First-principles data

At the r²SCAN+rVV10 level, the reaction O-GaCl2* + H2O → O-GaCl(OH)* + HCl (co-reactant's ligand exchange; following O-H* + GaCl3 → O-GaCl2* + HCl; the grafted Ga is bonded to one O and one OH of the surface) on hydroxylated rutile SnO2(110) with 4.7 terminal OH and 4.7 bridging OH per nm² (surface supercell of 1.29 nm²) (remark: sensitive to the slab's thickness) shows an interatomic distance of the newly created Ga-O bond in the reaction product of 1.81 angstrom.

According to r²SCAN+rVV10, the reaction O-H* + O-Ga(OH)2* → (O)2Ga(OH)* + H2O (condensation; following O-H* + GaMe3 → O-GaMe2* + CH4 and then O-GaMe2* + H2O → O-GaMe(OH)* + CH4 and then O-GaMe(OH)* + H2O → O-Ga(OH)2* + CH4; the grafted Ga is bonded to one O and one OH of the surface) on hydroxylated (010) surface of β-Ga2O3 with terminal and bridging OH densities of 5.8 and 5.8 nm⁻², respectively (surface supercell of 1.37 nm²) (remark: may be largely strain) has an interatomic distance of the newly created Ga-O bond in the reaction product of 1.84 angstrom.

At the r²SCAN+rVV10 level, the reaction O-GaMe2* + iPrOH → O-GaMe(OiPr)* + CH4 (co-reactant's ligand exchange; following O-H* + GaMe3 → O-GaMe2* + CH4; the grafted Ga is bonded to one O and one OH of the surface) on α-cristobalite SiO2(101) with 4.9 single silanols per nm² (1.63 nm² cell) shows a Ga–O interatomic distance for the new bond in the product structure of 1.85 angstrom and a H–O interatomic distance for the new bond in the product structure of 0.99 angstrom.